{"compound": "C4CrMo3", "space_group": "Imm2", "method": "MACE-MPA-0 (machine-learned potential)", "softest optical mode frequency at q = 0 (negative if unstable) [1/cm]": 155.2}
{"compound": "Ag5Al6", "space_group": "C2/m", "method": "PET-OMat-S (machine-learned potential)", "softest optical mode frequency at q = 0 (negative if unstable) [1/cm]": 41.05}
{"compound": "BiN2SnTi4", "space_group": "P-6m2", "method": "MACE-MPA-0 (machine-learned potential)", "softest optical mode frequency at q = 0 (negative if unstable) [1/cm]": 52.99}
{"compound": "AsIn2P", "space_group": "Pca2_1", "method": "PET-OMAD-S (machine-learned potential)", "softest optical mode frequency at q = 0 (negative if unstable) [1/cm]": 47.04}
{"compound": "BaCs2I4", "space_group": "C2/m", "method": "PET-MAD-S 1.6 (machine-learned potential)", "softest optical mode frequency at q = 0 (negative if unstable) [1/cm]": 31.35}
{"compound": "Al2Co3W", "space_group": "P4/mmm", "method": "PET-OMat-S (machine-learned potential)", "softest optical mode frequency at q = 0 (negative if unstable) [1/cm]": 122.5}
{"compound": "CuLaSe3Sr", "space_group": "P2_1/m", "method": "PET-OMAD-S (machine-learned potential)", "softest optical mode frequency at q = 0 (negative if unstable) [1/cm]": 37.05}
{"compound": "VPt4", "space_group": "I4/m", "method": "PBEsol", "softest optical mode frequency at q = 0 (negative if unstable) [1/cm]": 105.0}
{"compound": "YBiO4", "space_group": "P2/c", "method": "SevenNet-0+D3(BJ) (machine-learned potential)", "softest optical mode frequency at q = 0 (negative if unstable) [1/cm]": 86.60}
{"compound": "TaNi6Cu5", "space_group": "P2/m", "method": "EAM (force field)", "softest optical mode frequency at q = 0 (negative if unstable) [1/cm]": 99.16}
{"compound": "Al5Ni2TaTi2", "space_group": "P4/mbm", "method": "PET-OMat-S (machine-learned potential)", "softest optical mode frequency at q = 0 (negative if unstable) [1/cm]": 65.24}
{"compound": "Br6CrLiRb2", "space_group": "P-3m1", "method": "PBEsol", "softest optical mode frequency at q = 0 (negative if unstable) [1/cm]": 24.15}
{"compound": "AlInLa", "space_group": "P-6m2", "method": "PET-OMat-S (machine-learned potential)", "softest optical mode frequency at q = 0 (negative if unstable) [1/cm]": 64.53}
{"compound": "SrSnS3", "space_group": "R-3", "method": "PBEsol", "softest optical mode frequency at q = 0 (negative if unstable) [1/cm]": 76.33}
{"compound": "GaPtSi", "space_group": "P4/nmm", "method": "PBEsol", "softest optical mode frequency at q = 0 (negative if unstable) [1/cm]": 93.09}
{"compound": "N5TaY4", "space_group": "I4", "method": "PBEsol", "softest optical mode frequency at q = 0 (negative if unstable) [1/cm]": 150.4}
{"compound": "CGe3Si2", "space_group": "I-4m2", "method": "MACE-MPA-0 (machine-learned potential)", "softest optical mode frequency at q = 0 (negative if unstable) [1/cm]": 96.54}
{"compound": "Ti2PtAl3", "space_group": "Cmmm", "method": "PET-OMAD-S (machine-learned potential)", "softest optical mode frequency at q = 0 (negative if unstable) [1/cm]": 104.6}
{"compound": "Fe2MnNi2Pd", "space_group": "P4/mmm", "method": "PBEsol", "softest optical mode frequency at q = 0 (negative if unstable) [1/cm]": 98.30}
{"compound": "AgAuSn2", "space_group": "P2_1/m", "method": "r2SCAN", "remark": "doubtful: it relaxed to a cell whose proportions differ from the given one's by over 8%", "softest optical mode frequency at q = 0 (negative if unstable) [1/cm]": 24.94}
{"compound": "Zr6Al2P", "space_group": "P-62m", "method": "MACE-MPA-0 (machine-learned potential)", "softest optical mode frequency at q = 0 (negative if unstable) [1/cm]": 75.94}
{"compound": "Ga2Te5", "space_group": "Cmc21", "method": "rVV10", "softest optical mode frequency at q = 0 (negative if unstable) [1/cm]": 18.15}
{"compound": "AgAu4Ni", "space_group": "P4/mmm", "method": "PBEsol", "softest optical mode frequency at q = 0 (negative if unstable) [1/cm]": 50.98}
{"compound": "In2TaTi3", "space_group": "P-3m1", "method": "PBEsol", "softest optical mode frequency at q = 0 (negative if unstable) [1/cm]": 95.83}
{"compound": "GeLi2O4Zn", "space_group": "Pmn2_1", "method": "MACE-MPA-0 (machine-learned potential)", "softest optical mode frequency at q = 0 (negative if unstable) [1/cm]": 93.44}
{"compound": "Mn2Fe4Co", "space_group": "R3m", "method": "PET-OMat-S (machine-learned potential)", "softest optical mode frequency at q = 0 (negative if unstable) [1/cm]": 65.77}
{"compound": "LaPtInGa2", "space_group": "P4/nmm", "method": "PBEsol", "softest optical mode frequency at q = 0 (negative if unstable) [1/cm]": 47.33}
{"compound": "Mg2S3TeZn2", "space_group": "Cm", "method": "PET-MAD-S 1.6 (machine-learned potential)", "softest optical mode frequency at q = 0 (negative if unstable) [1/cm]": 55.27}
{"compound": "Co2PdSi2", "space_group": "P4/mbm", "method": "PET-OMat-S (machine-learned potential)", "softest optical mode frequency at q = 0 (negative if unstable) [1/cm]": 40.84}
{"compound": "MnFe3PtNi3", "space_group": "P4mm", "method": "PBEsol", "softest optical mode frequency at q = 0 (negative if unstable) [1/cm]": 70.66}
{"compound": "AgSr2Zn", "space_group": "Amm2", "method": "PBEsol", "softest optical mode frequency at q = 0 (negative if unstable) [1/cm]": 84.27}
{"compound": "PdS2Se4V2", "space_group": "C2/m", "method": "rVV10", "softest optical mode frequency at q = 0 (negative if unstable) [1/cm]": 72.10}